Within r2SCAN+rVV10, tetragonal sodium neodymium cobalt silicide NaNdCoSi (P4/nmm) is found to have a mean surface energy of the equilibrium shape of 0.58 J/m², a share of the equilibrium shape on its main form of face of 64 %, a flatness of the equilibrium shape of 3.76, an elongation of the equilibrium shape of 1, a sphericity of the equilibrium shape of 0.70 and a formation energy of a 5 nm particle of -0.311 eV per atom.
Within r2SCAN+rVV10, tetragonal BaZrBi intermetallic (I4/mmm) (face: (0 0 1)) is found to have a mean surface energy of the equilibrium shape of 0.50 J/m², a share of the equilibrium shape on its main form of face of 55 %, a flatness of the equilibrium shape of 2.52, an elongation of the equilibrium shape of 1, a formation energy of a 5 nm particle of -0.469 eV per atom and a share of the equilibrium shape on {001} of 55 %.
orthorhombic ruthenium oxide RuO2 (Pbcn) was studied in r2SCAN, where its mean surface energy of the equilibrium shape equals 1.46 J/m², its share of the equilibrium shape on its main form of face equals 41 %, its flatness of the equilibrium shape equals 1.07, its elongation of the equilibrium shape equals 1.01, its sphericity of the equilibrium shape equals 0.93 and its formation energy of a 5 nm particle equals -1.023 eV per atom.
hexagonal zirconium thallium boride Zr4TlB7 (P-6m2) (face: (1 1 0)) was studied in r2SCAN, where its mean surface energy of the equilibrium shape equals 0.92 J/m², its share of the equilibrium shape on its main form of face equals 77 % and its elongation of the equilibrium shape equals 1.
Within r2SCAN+rVV10, AlB2-type YB2 is found to have a mean surface energy of the equilibrium shape of 2.08 J/m², a flatness of the equilibrium shape of 1, an elongation of the equilibrium shape of 1.17 and a formation energy of a 5 nm particle of -0.452 eV per atom.
Rh2O3(III)-type In2O3 was studied in r2SCAN+rVV10, where its mean surface energy of the equilibrium shape equals 1.66 J/m², its share of the equilibrium shape on its main form of face equals 21 %, its flatness of the equilibrium shape equals 1.02, its elongation of the equilibrium shape equals 1.08, its sphericity of the equilibrium shape equals 0.97 and its formation energy of a 5 nm particle equals -1.726 eV per atom.
Within r2SCAN+rVV10, BaInCl (R-3m) is found to have a mean surface energy of the equilibrium shape of 0.42 J/m², a share of the equilibrium shape on its main form of face of 43 %, a flatness of the equilibrium shape of 2.16, an elongation of the equilibrium shape of 1, a sphericity of the equilibrium shape of 0.84 and a formation energy of a 5 nm particle of -1.616 eV per atom.
NaCl-type PaC was studied in r2SCAN, where its mean surface energy of the equilibrium shape equals 1.44 J/m², its flatness of the equilibrium shape equals 1, its elongation of the equilibrium shape equals 1 and its formation energy of a 5 nm particle equals -0.359 eV per atom.
tetragonal gallium telluride Ga2Te3 (P4_2/mnm) was studied in r2SCAN+rVV10, where its mean surface energy of the equilibrium shape equals 0.38 J/m², its share of the equilibrium shape on its main form of face equals 59 %, its flatness of the equilibrium shape equals 1.04, its elongation of the equilibrium shape equals 1, its sphericity of the equilibrium shape equals 0.94 and its formation energy of a 5 nm particle equals -0.252 eV per atom.
monoclinic KZr30Ge6Si2N10Te4 (P2/m) was studied in r2SCAN, where its mean surface energy of the equilibrium shape equals 0.32 J/m², its share of the equilibrium shape on its main form of face equals 88 %, its flatness of the equilibrium shape equals 12.90, its elongation of the equilibrium shape equals 1.04 and its sphericity of the equilibrium shape equals 0.38.
cubic uranium nickel arsenide U3Ni3As4 (I-43d) (face: (1 0 0)) was studied in r2SCAN, where its mean surface energy of the equilibrium shape equals 1.43 J/m², its flatness of the equilibrium shape equals 1, its elongation of the equilibrium shape equals 1, its sphericity of the equilibrium shape equals 0.99, its formation energy of a 5 nm particle equals -0.643 eV per atom and its share of the equilibrium shape on {100} equals 2 %.
orthorhombic CsZr6Si6Te4Se2I (Cmcm) was studied in r2SCAN+rVV10, where its mean surface energy of the equilibrium shape equals 0.38 J/m², its share of the equilibrium shape on its main form of face equals 77 %, its flatness of the equilibrium shape equals 6.93, its elongation of the equilibrium shape equals 1.01, its sphericity of the equilibrium shape equals 0.53 and its formation energy of a 5 nm particle equals -0.951 eV per atom.
trigonal CsTi18Ga6C9O6 (P-31m) was studied in r2SCAN, where its mean surface energy of the equilibrium shape equals 0.60 J/m², its share of the equilibrium shape on its main form of face equals 71 %, its flatness of the equilibrium shape equals 4.69, its elongation of the equilibrium shape equals 1, its sphericity of the equilibrium shape equals 0.62 and its formation energy of a 5 nm particle equals -1.311 eV per atom.
trigonal Zr3Ta6PbSnC7 (P3m1) was studied in r2SCAN, where its mean surface energy of the equilibrium shape equals 0.60 J/m², its share of the equilibrium shape on its main form of face equals 79 %, its flatness of the equilibrium shape equals 6.98 and its formation energy of a 5 nm particle equals -0.543 eV per atom.
Within r2SCAN+U, orthorhombic calcium iron oxide Ca2Fe2O5 (Pbam) (remark: with most of the surface rearranged) is found to have a mean surface energy of the equilibrium shape of 1.12 J/m², a flatness of the equilibrium shape of 1.05, an elongation of the equilibrium shape of 1 and a formation energy of a 5 nm particle of -2.305 eV per atom.
trigonal zirconium tantalum tin carbide ZrTa2SnC2 (P-3m1) was studied in r2SCAN, where its mean surface energy of the equilibrium shape equals 0.97 J/m², its share of the equilibrium shape on its main form of face equals 60 %, its flatness of the equilibrium shape equals 3.13, its elongation of the equilibrium shape equals 1, its sphericity of the equilibrium shape equals 0.70 and its formation energy of a 5 nm particle equals -0.491 eV per atom.
Within r2SCAN+D4, orthorhombic Bi2SeS2 (Pnma) is found to have a mean surface energy of the equilibrium shape of 0.35 J/m², a share of the equilibrium shape on its main form of face of 38 %, a flatness of the equilibrium shape of 1.39, an elongation of the equilibrium shape of 1.29, a sphericity of the equilibrium shape of 0.86 and a formation energy of a 5 nm particle of -0.357 eV per atom.
KThIr3Ge3 (P4/nmm) was studied in r2SCAN+rVV10, where its mean surface energy of the equilibrium shape equals 0.38 J/m², its share of the equilibrium shape on its main form of face equals 77 %, its flatness of the equilibrium shape equals 6.94, its elongation of the equilibrium shape equals 1, its sphericity of the equilibrium shape equals 0.53 and its formation energy of a 5 nm particle equals -0.497 eV per atom.
monoclinic KZr6C4Te4 (P2/m) was studied in r2SCAN+rVV10, where its mean surface energy of the equilibrium shape equals 0.61 J/m², its share of the equilibrium shape on its main form of face equals 57 %, its flatness of the equilibrium shape equals 2.17, its sphericity of the equilibrium shape equals 0.75 and its formation energy of a 5 nm particle equals -0.867 eV per atom.
GeS (Pnma) was studied in r2SCAN+rVV10, where its mean surface energy of the equilibrium shape equals 0.33 J/m², its share of the equilibrium shape on its main form of face equals 32 %, its flatness of the equilibrium shape equals 1.08, its elongation of the equilibrium shape equals 1.1, its sphericity of the equilibrium shape equals 0.90 and its formation energy of a 5 nm particle equals -0.212 eV per atom.
2H-BaNiO3 (P6_3/mmc) was studied in r2SCAN+U, where its mean surface energy of the equilibrium shape equals 0.89 J/m², its share of the equilibrium shape on its main form of face equals 70 %, its flatness of the equilibrium shape equals 1, its elongation of the equilibrium shape equals 2.43, its sphericity of the equilibrium shape equals 0.85 and its formation energy of a 5 nm particle equals -1.771 eV per atom.
Within r2SCAN, cubic Zr5Os4 intermetallic (I-43m) is found to have a mean surface energy of the equilibrium shape of 2.25 J/m², a flatness of the equilibrium shape of 1, an elongation of the equilibrium shape of 1, a sphericity of the equilibrium shape of 0.97 and a formation energy of a 5 nm particle of -0.200 eV per atom.
Within r2SCAN, CsNi16Al10Te2 (P4/mmm) is found to have a mean surface energy of the equilibrium shape of 0.61 J/m², a share of the equilibrium shape on its main form of face of 71 %, a flatness of the equilibrium shape of 4.93, an elongation of the equilibrium shape of 1, a sphericity of the equilibrium shape of 0.61 and a formation energy of a 5 nm particle of -0.454 eV per atom.
Within r2SCAN, triclinic CsMg2RhSb3O11(OH) (P-1) (remark: with most of the surface rearranged) is found to have a mean surface energy of the equilibrium shape of 0.88 J/m², a share of the equilibrium shape on its main form of face of 30 %, a flatness of the equilibrium shape of 1.03, an elongation of the equilibrium shape of 1.9, a sphericity of the equilibrium shape of 0.85 and a formation energy of a 5 nm particle of -1.708 eV per atom.